{"formula": "K2CuSe2O8", "sg": "P-1", "xc": "r2SCAN", "electron density-of-states effective mass [m_0]": 8.1, "electron effective density of states (Nc) at room temperature [per cm³]": 5.8e+20, "separation between the lowest conduction band and the next one of the same spin [eV]": 2.48, "energy separation to the opposite-spin conduction band minimum [eV]": 1.80, "mh* [m_0]": 12, "hole DOS effective mass [m_0]": 8.5}
{"formula": "Zn2Cu8Ti", "sg": "C2/m", "xc": "r2SCAN", "N_3d(EF) of Ti in states/(eV·Ti atom)": 1.49, "N_3d(EF) of Cu in states/(eV·Cu atom)": 0.095, "N_3d(EF) of Zn in states/(eV·Zn atom)": 0.007}
{"formula": "V2Se3", "sg": "P2_1/m", "xc": "r2SCAN", "elastic constant C46 [GPa]": 11.0}
{"formula": "YRhPt4", "sg": "Cmmm", "xc": "r2SCAN", "ratio of absorption cross-section to particle volume for a small sphere suspended in water at wavelengths of 400 to 700 nm [μm²/μm³]": 14, "ratio of absorption cross-section to particle volume for a small sphere suspended in water at wavelengths of 700 to 1350 nm [μm²/μm³]": 3.4}
{"formula": "C16H12CuN4O4", "sg": "C2/c", "xc": "r2SCAN+rVV10", "electron density-of-states effective mass [m_0]": 6.1, "electron effective density of states (Nc) at room temperature [per cm³]": 3.8e+20, "separation between the lowest conduction band and the next one of the same spin [eV]": 0.00, "energy separation to the opposite-spin conduction band minimum [eV]": 1.24, "mh* [m_0]": 3.9, "hole DOS effective mass [m_0]": 5.1}
{"formula": "AlLiTeSe", "sg": "Cc", "xc": "r2SCAN+rVV10", "Se 4p-band center vs. VBM (occupied states) [eV]": -2.23}
{"formula": "Sn7Ag2Ca6", "sg": "C2/m", "xc": "r2SCAN", "remark": "metallic, and in good metals electrons carry most of the heat", "bulk-to-shear modulus ratio": 1.79, "vl [km s⁻¹]": 3.99, "shear wave velocity [km s⁻¹]": 2.26, "mean sound speed [km s⁻¹]": 2.51, "ΘD [K]": 246, "κ_min [W m⁻¹ K⁻¹]": 0.51}
{"formula": "GaPdZr2", "sg": "P4/mmm", "xc": "r2SCAN", "plasma energy [eV]": 5.43, "RMS Fermi velocity [×10⁵ m/s]": 4.85, "product of resistivity and mean free path [×10⁻¹⁶ Ω m²]": 8.50, "minimum plasma energy ħω_p [eV]": 4.34, "max. plasma freq. [eV]": 5.90, "ρλ product along the best axis [×10⁻¹⁶ Ω m²]": 7.07}
{"formula": "Ba8AsP3Cl4", "sg": "R-3m", "xc": "r2SCAN+rVV10", "nearest-neighbour Ba–P distance [Å]": 3.17, "nearest-neighbour Ba–As distance [Å]": 3.21, "nearest-neighbour Ba–Cl distance [Å]": 3.35}
{"formula": "Gd2Si2O7", "sg": "P41212", "xc": "r2SCAN shifted to the HSE06 gap", "long-wavelength index of refraction": 1.77, "electronic dielectric constant": 3.12, "index of refraction at 589 nm": 1.78, "Δn (long-wavelength limit)": 0.022, "birefringence at 589 nm": 0.023, "Abbe value": 66}
{"formula": "ordered TiTe0.5Se1.5", "sg": "Pm", "xc": "HSE06", "calculated fundamental gap including spin–orbit effects [eV]": 0.00}
{"formula": "C12H16CoN6O2S2", "sg": "P-1", "xc": "r2SCAN+rVV10", "m(Co) [μB]": 2.59}
{"formula": "Bi2Gd3O8", "sg": "Cm", "xc": "r2SCAN shifted to the HSE06 gap", "calculated E_onset − Eg [eV]": 0.13, "E_onset (direct absorption, α = 10/μm) [eV]": 0.82, "direct absorption coefficient at 589 nm [per μm]": 0.090, "ideal PCE at 0.5 μm absorber thickness (direct transitions only) [%]": 17.1}
{"formula": "K2PtI6O18", "sg": "R-3", "xc": "r2SCAN", "shear modulus G [GPa]": 21.9, "elastic modulus [GPa]": 52.4, "transverse contraction ratio": 0.20, "mass per unit volume [g/cm^3]": 5.28, "bulk modulus (K) [GPa]": 28.6, "universal anisotropy": 0.35}
{"formula": "Al3Au2NiHf3", "sg": "P-62m", "xc": "r2SCAN", "average Hf Bader charge [e]": 1.68, "average Ni Bader charge [e]": -3.07, "average Au Bader charge [e]": -2.99, "average Al Bader charge [e]": 1.33}
{"formula": "SnAu6Ag2", "sg": "C2/m", "xc": "r2SCAN", "CIE 1976 lightness": 89, "a* (CIELAB colour)": -1, "b* value": 13, "CIELAB chroma C*": 13}